Simulation summary

* rhombohedral NaInSe₂ (R3̄m): HSE06@PBE computed Eg^dir 2.069 eV
* tetragonal MgC₂ (P4₂/mnm), +0.75% equibiaxial strain in (110): mTASK (remark: doubtful) hole effective mass mh* harmonically averaged over directions 1.349 m0
* B5PBi2Sb2 (I-4m2): HSE06 (remark: doubtful) computed bandgap energy 0.32 eV
* tetragonal MgCd₂HgS₄ (I4̄2m), under uniaxial strain of +1.6% in the [100] direction: HSE06 photon energy at which the absorption coefficient reaches 10 μm⁻¹ 3.676 eV, reflectance at 589 nm 17.28 %, RI at 589 nm 2.422, extinction coefficient at 589 nm 0.006, RI at 193 nm 2.530, extinction coefficient at 193 nm 1.080
* Sc3O (P6322): MS0 E_form -1.53 eV per atom
* hexagonal U₂Cr₃Si (P6₃/mmc): rev-vdW-DF2 computed bandgap energy 0.00 eV
* trigonal Bi₂Se₃ (P31c), +2% equibiaxial strain in (101̄0): r²SCAN computed Eg^dir 1.138 eV; vs expt.: unstrained Bi2Se3 (tetradymite, R-3m): band gap = 0.27 eV (298 K)
* rhombohedral In₂SnI₆ (R3): SevenNet-0+D3(BJ) (machine-learned potential) bulk modulus B 15 GPa
* tetragonal LaFeSi₃ (I4mm), under uniaxial strain of -4.5% in the [110] direction: PBEsol+DMFT maximum long-time d-shell magnetic moment in the paramagnetic phase 0.153 μB, maximum equal-time d-shell moment 1.643 μB, quasiparticle mass enhancement 1.196
* trigonal ordered Al₀.₈₇₅In₀.₁₂₅N (P3̄m1): r²SCAN computed Eg^dir 4.531 eV
* Cs3VO4 (Imm2): DD-r²SCANH computed Eg^dir 6.604 eV
* hexagonal HfPo (P6₃/mmc): PBEsol+SOC (remark: doubtful) average Fermi velocity 3.513 10⁵ m/s